DFT results

Rh in Fm-3m, randomly placed interstitial H atoms, 5.8 per 100 lattice sites, atoms at rest, averaged over directions
functional: PBEsol + Kubo-Greenwood
remark: not checked against measurements; the extrapolation to zero broadening is over 20% unsure; may be somewhat high, as the method gives the perfect crystal a resistivity too
ρ$_{0}$: 1.3 micro-ohm cm
concentration-normalised residual resistivity of the defects: 0.23 μΩ cm per % of sites

H-covered 4H-SiC(0001) with bilayer steps, apart from the reacting sites, reaction C2H4(g) → C2H4* (addition to dangling bonds; one C atom bonds to the bare site) at a bare C atom at a step's edge, a neighbouring C bears H, 2.62 nm² cell
functional: ωB97M-V//r²SCAN+rVV10
remark: not checked against measurements
E$_{ads}$ of the unreacted molecule (negative = bound): -0.30 eV
reaction energy ΔE, separated reactants → product: -0.56 eV

α-Al2O3 in R-3c, Cr on Al's site, charge 0, spin 3/2, about C3 symmetry, nucleus: Al with 6 O at 1.85 to 1.97 Å, 3.49 Å from the atom with the most spin, mean of 3 alike
functional: PBEsol on HSE06 geometries
e²qQ/h of ²⁷Al: 1.86 MHz
N↑ − N↓ in the atom's Voronoi cell: 0.002 electrons

zinc-blende AlAs, point defect $\mathrm{Si_{Al}}$
functional: r2SCAN
remark: this charge state isn't settled
Si–As nearest-neighbour bond length for charge 0: 2.44 Å
off-center displacement of Si (charge state 0): 0.11 Å

wurtzite GaN in P6$_{3}$mc, no. 186, point defect $\mathrm{F_{i}}$, charge 0, spin 1/2, about Cs symmetry, nucleus: Ga with 4 N at 1.96 to 1.97 Å, 2.63 Å from the atom with the most spin
functional: HSE06
remark: this charge is never the stable one; the isotropic part lacks core polarization
isotropic hyperfine parameter a(⁶⁹Ga): -37.2 MHz
axial hyperfine coupling constant b of ⁶⁹Ga (with A∥ = a + 2b): 1.02 MHz

dissociative (e,2e) reaction of gas-phase W(O)H leading to neutral WO and the H⁺ ion
functional: B2GP-PLYP-D3(BJ)//ωB97X-D3(BJ)
remark: not checked against measurements; a ground state's spin is unsure
thermodynamic threshold (T = 0 K): 16.17 eV

MoP in P-6m2, free-standing 0.8 nm thick (0001) film, 5 atomic layers, both faces Mo-terminated, 300 K, current along [1-100]
functional: PBEsol + non-self-consistent spin-orbit coupling on rescaled r²SCAN geometries
remark: not checked against measurements; functionals differ widely on its moments
ballistic Landauer conductance per width: 10.4 G₀/nm
specific ballistic conductance G$_{b}$/A: 1.02 ×10¹⁵ S/m²
ratio of ballistic conductance per cross-sectional area to that of the bulk: 1.65
electrical conductivity normalized to the bulk value for the same constant relaxation time: 0.831

w-CoO(0001) with a bridging OH density of 5.7 × 10¹⁴ cm⁻² (Co native oxide model), reaction C6H6N* + H2 → aniline + H* at a full inhibitor layer of aniline (bound by aniline + OH* → C6H6N* + H2O; 3.6 per nm²), 1.40 nm² cell
functional: r²SCAN+rVV10
remark: the reference surface relaxed to a lower form; the surface rearranged as it relaxed
ΔZPE‡ relative to the separated reactants: 0.13 eV